Simulation summary

vdW-DF-cx gives Sn3Si5 [P-43m] a calculated band-gap energy of 0.43 eV.
HSE06 predicts that Y2ScInN4 [No. 160] has a calculated band-gap energy of 1.82 eV.
HSE06 gives Ba4H4At3I [No. 107] a calculated band-gap energy of 3.59 eV.
PBEsol gives VGaRu2 [No. 123] a calculated band-gap energy of 0.00 eV.
In experiments on unstrained In2Te3 (sphalerite, high-temperature, F-43m), the band gap is 1.0 eV (298 K, approximate). HSEsol gives Bi2Te3-type indium sesquitelluride (-2.4% strain applied along the [0001] axis) a calculated band-gap energy of 0.00 eV.
HSE06 gives Ba2CoAgC [No. 123] a calculated band-gap energy of 0.00 eV.
HSE06 gives AlBN2 [No. 6] (ε_biax = +1.5% in the (100) plane, all other strains zero) a calculated band-gap energy of 2.68 eV.
LDA predicts that Cu3C [P6322] has a calculated band-gap energy of 0.00 eV.